Computed values

Crystal	Space group	System	Method	Remark	Result
BN	F-43m	slip by 1/6[11-2] on (111), in the glide set, with 10×10²⁰ free holes per cm³	LDA on r2SCAN geometries	not checked against measurements	γus (normal relaxation only) 3311 mJ/m²; generalized stacking fault energy (GSFE) at the end of the slip path, relaxed only normal to the fault plane 187 mJ/m²
Bi adatom on a free-standing 1H-WS₂ monolayer with two neighbouring V_S2 column vacancies, top and bottom S missing in each	-	-	RPBE on r2SCAN+rVV10 geometries	the same calculation in r2SCAN+rVV10 missed its lab check; a lower state that displaces an atom of the sheet isn't counted	E_bind at the most favourable binding site, free-atom reference, positive when bound 1.93 eV; lowest-energy-site energy with respect to an adatom on the pristine monolayer -2.00 eV
the gas-phase reaction AlCl2(hmds) → AlCl2 + hmds	-	hmds: bis(trimethylsilyl)amido	PBE0-D3(BJ)	-	Al-N bond length to the leaving ligand in the reactant 1.769 angstrom; total WMBO to the leaving ligand 0.78; relaxed force constant (1/compliance constant) of the scissile bond 366 N/m; total Bader charge of the departing ligand in the reactant complex -0.79 e; vertical electronic dissociation energy (unrelaxed fragments) 472 kJ mol⁻¹
gas-phase reaction Hf(NMe2)3(NEtMe) → HfH(NMe2)3 + MeN=CHMe	-	-	transition-state theory on CCSD(T)//PBE0-D3(BJ)	not checked against measurements; the saddle lies below the separated products	lg(k∞/s⁻¹) at T = 200 °C -5.5; lg(k∞/s⁻¹) at T = 300 °C -2.2; lg(k∞/s⁻¹) at T = 400 °C 0.1
beta-Si₃N₄	P6₃/m	C_N-C_N associate, charge -1, spin 1/2, on the N site with 3 Si at a mean 1.73 Å and the N site with 3 Si at a mean 1.73 Å, about C3h symmetry, nucleus: Si with 4 N at 1.70 to 1.74 Å, 4.3 Å from the atom with the most spin, mean of 3 alike	HSE06 hybrid DFT	this charge is never the stable one; the isotropic part lacks core polarization	²⁹Si isotropic hyperfine coupling constant 2.62 MHz; A_dip(²⁹Si) (A∥ = A_iso + 2A_dip) 0.17 MHz
α-cristobalite SiO₂(101) surface with a single-silanol density of 4.9 nm⁻²	-	reaction O-AlMeCl* + H2O + H2O → O-AlCl(OH)* + CH4 + H2O (co-reactant's ligand exchange; following O-H* + AlMe2Cl → O-AlMeCl* + CH4; the grafted Al is bonded to one O and one OH of the surface), 1.63 nm² cell	transition-state theory on r2SCAN+rVV10	this method missed its lab check on barriers	log k (base 10, s⁻¹) referenced to the adsorbed state, T = 100 °C 0.0; log k (base 10, s⁻¹) referenced to the adsorbed state, T = 200 °C 2.5; log k (base 10, s⁻¹) referenced to the adsorbed state, T = 300 °C 4.1; log k (base 10, s⁻¹) referenced to the adsorbed state, T = 400 °C 5.3
rutile polymorph of TiO₂	-	(100) film strained 25% of the way to the lattice of MoO2, space group Pnnm, the ideal rutile cell's axes	r2SCAN+rVV10	not checked against measurements	length of lattice vector a 4.574 angstrom; b-axis lattice constant 4.650 angstrom; cell length c 2.908 angstrom; volume per formula unit 30.92 Å³
amorphous indium-gallium oxide (1:2 In:Ga)	-	O atom (bonded to 2 In and 2 Ga; 3.98 Å from the defect) at interstitial H (charge -1; as H on metal; nearest metals Ga at 1.8 Å, In at 1.9 Å, In at 2.7 Å, Ga at 2.9 Å and Ga at 3.4 Å)	r2SCAN meta-GGA	not checked against measurements; a learned potential made the glass; usually not the lowest form at this charge; without the cell's charged background, about 0.2 eV higher per unit of positive charge; with the core hole its sign may differ	O 1s binding energy shift in the initial-state approximation, relative to the O mean in the pristine film -0.29 eV; initial-state O 1s core-level binding energy shift relative to the same atom in the defect-free structure -0.10 eV
clean Ru(0001) surface	-	S atom (in OS; bonded to O, and to 2 Ru of the surface) of reacted SOCl2 (split into OS (on Ru) and 2 × Cl (on Ru)), coverage 0.99 per nm²	r2SCAN+rVV10	other products may be lower	bonded S–O distance 1.61 angstrom; S(adsorbate)-Ru(surface) bond distance 2.31 angstrom; vertical position with respect to the top non-H surface atom prior to adsorption 1.9 angstrom
beta-Ga₂O₃	C2/m	Zn_Ga, in its lowest form at each charge	HSEsol	not checked against measurements	trap level Et − Ev (0/+) 0.67 eV; pressure dependence of the (+1/0) level above EV, d(ET − EV)/dP -16 meV/GPa; pressure dependence of the (+1/0) level depth below EC, d(EC − ET)/dP 61 meV/GPa
perovskite modification of SrZrO₃	-	(001) film at +1% biaxial strain, space group Pnma	r2SCAN+rVV10	not checked against measurements	average Sr bond length 2.689 angstrom; shortest Sr bond length 2.524 angstrom; effective coordination number (ECN) of strontium 7.9; largest deviation of Sr from its ideal lattice site 0.17 angstrom; average Zr bond length 2.104 angstrom; shortest Zr bond length 2.088 angstrom
gaseous ScCl2	-	name: scandium dichloride	ωB97M-V//ωB97X-D3(BJ)	not checked against measurements; not a one-electron transition, so may not be a spectrum's first strong band	vertical electron affinity 1.56 eV; anion vertical electron detachment energy (VEDE) 1.56 eV
Pca2_1 HfO₂:Sn with 3.12% Sn on the cation sublattice and 1.56% uncompensated O vacancies on the O sublattice	-	stress-free, one quasi-random Hf31SnO63 cell, single domain, axis 1 the long one and 3 along the polarization as counted from fluorite	HSE06 hybrid DFT	not checked against measurements	piezoelectric constant e33 -1.18 C/m²; piezoelectric constant e31 -1.89 C/m²; piezoelectric constant e32 -1.48 C/m²; piezoelectric constant e15 -0.35 C/m²; piezoelectric constant e24 0.53 C/m²
amorphous indium-gallium oxide (3:1 In:Ga)	-	In atom (bonded to 6 O at 2.09 to 2.40 Å), defect-free, quenched sample 1	r2SCAN with semicore states	such values missed their lab check, which had only other elements; a learned potential made the glass	¹¹⁵In NQCC (C_Q) 168 MHz
4H-SiC	P63mc	interstitial Mn	DD-RSH-CAM	a lower state may be missing; less sure for a partly filled d or f shell; this method missed its lab check	trap level Et − Ev (0/2+) 2.44 eV; trap depth Ec − Et (0/2+) 0.90 eV
alpha-Al2O3	R-3c	Bi on Al's site, in its lowest form at each charge	r2SCAN meta-GGA	not checked against measurements	minimum principal component of the elastic dipole tensor, charge state +2, Fermi level at the valence band maximum (positive for expansion) 18.0 eV; intermediate principal component of the defect elastic dipole in charge state +2, Fermi energy at the valence-band maximum, positive for a defect that expands the host 18.0 eV; maximum principal elastic dipole, charge +2, EF − E_VBM = 0 (positive for expansion) 30.9 eV
outward transport of hydrogen atoms at the Al₃Ta (110) facet terminated by aluminum	-	1.4 H atoms/nm², from its most stable site 2.15 to 4.3 Å deep to that up to 2.15 Å deep, no tunneling	rev-vdW-DF2 + harmonic transition-state theory	not checked against measurements	decimal logarithm of the rate constant k in reciprocal seconds at 200 °C 9.3; decimal logarithm of the rate constant k in reciprocal seconds at 300 °C 9.9; decimal logarithm of the rate constant k in reciprocal seconds at 400 °C 10.4
bond scission of adsorbed Ru(C₂H₅)Cl(CO)₃ that gives RuCl(CO)₃* and C₂H₅* on the Al-terminated (100) surface of RuAl	-	-	rev-vdW-DF2	-	Ru–C distance in the transition state, breaking bond 2.48 angstrom; rigid-slab imaginary frequency at the first-order saddle point, given as a positive number 284 cm-1; net QTAIM charge on the adsorbate in the transition state -1.87 e; ZPE difference between transition state and initial state -0.09 eV
Ir	Fm-3m	oxygen hopping between interstitial positions, under 1 bar each of H2O and H2, as if the solution stayed dilute and no compound formed	r2SCAN + harmonic transition-state theory	this method missed its lab check on diffusivities	base-10 logarithm of the permeability in atoms per meter per second at 100 °C -75.1; base-10 logarithm of the permeability in atoms per meter per second at 400 °C -32.5; base-10 logarithm of the permeability in atoms per meter per second at 800 °C -12.6
amorphous InGaZnO_x (In/Ga/Zn molar ratio 2/1/1)	-	O atom (neighbours Ga at 1.94 Å (which has 5 O), Zn at 1.98 Å (4 O), In at 2.29 Å (5 O), In at 2.33 Å (5 O); 2.51 Å from the defect) at an O vacancy holding one H (charge +1; as H on metal; the missing O was bonded to 1 In, 1 Ga and 1 Zn; nearest metals Ga at 1.7 Å, Zn at 2.1 Å, In at 2.1 Å, In at 3.6 Å and In at 3.8 Å)	HSE06 on r2SCAN geometries	such values missed their lab check; a learned potential made the glass	nuclear quadrupole coupling constant C_Q of ¹⁷O -3.29 MHz; EFG asymmetry parameter η 0.60
Si1 Te1 Zr1	P4/nmm	r2SCAN structure	r2SCAN meta-GGA	without dispersion, so weakly bound layers or chains may lie too far apart	ballistic conductance per unit area across the (001) plane 0.0745 ×10¹⁵ S/m²; ballistic conductance per unit area across the (100) plane 0.324 ×10¹⁵ S/m²; ballistic conductance per unit area across the (110) plane 0.305 ×10¹⁵ S/m²; ballistic conductance per unit area across the (101) plane 0.308 ×10¹⁵ S/m²; ballistic conductance per unit area across the (111) plane 0.296 ×10¹⁵ S/m²
Si(111) covered by 1 ML F (one per top Si atom)	-	etch step (*Si)3Si• + COF2(g) → (*Si)3SiF + COF(g) (the dangling bond taking F from COF2), 1.15 nm² cell	transition-state theory on r2SCAN+rVV10	this method missed its lab check on barriers; semilocal DFT tends to lower or remove radicals' barriers	log10(rate/s⁻¹) per free site, from the gas at 1 Torr and 25 °C -12.7; log10(rate/s⁻¹) per free site, from the gas at 1 Torr and 250 °C -5.9; log10(rate/s⁻¹) per free site, from the gas at 1 Torr and 600 °C -2.0; common logarithm of the elementary-step rate constant in s⁻¹ at 25 °C, referenced to the adsorbed state -6.5; common logarithm of the elementary-step rate constant in s⁻¹ at 250 °C, referenced to the adsorbed state 2.0; common logarithm of the elementary-step rate constant in s⁻¹ at 600 °C, referenced to the adsorbed state 6.5
amorphous indium-gallium oxide (1:1 In:Ga)	-	Ga atom (bonded to 4 O; 1.85 Å from the defect) at an O vacancy (charge +2; the missing O was bonded to 1 In and 2 Ga; nearest metals Ga at 1.8 Å, In at 2.3 Å, Ga at 2.7 Å, Ga at 2.8 Å and In at 3.2 Å)	LAK on r2SCAN geometries	such values missed their lab check; a learned potential made the glass; includes a lasting rearrangement of the glass	NQCC C_Q for Ga-71 32.6 MHz
unsupported (111) nanosheet comprising 5 cationic layers of orthorhombic Pca21-Hf₀.₅Zr₀.₅O₂	-	polar axis c, Hf and Zr in alternate planes, with 2 × (O replaced by 2 F) on each face per 45 Å² cell	r2SCAN+rVV10	not checked against measurements; the k-mesh can miss a band edge	ionisation potential at the positive polar surface 5.95 eV; ionisation potential at the negatively polarised face 9.11 eV; electron affinity of the positive polar surface 2.94 eV; electron affinity of the negative polar surface 6.10 eV; calculated band gap (counting any surface states) 3.0 eV